| crystal | space group | functional | remark | total-energy difference E − E(ordered P21/c) [meV/atom] |
|---|---|---|---|---|
| ordered Sn0.5Ge0.5Se | No. 26 | LDA | doubtful: it includes the strain energy of another functional's geometry | 0.609 |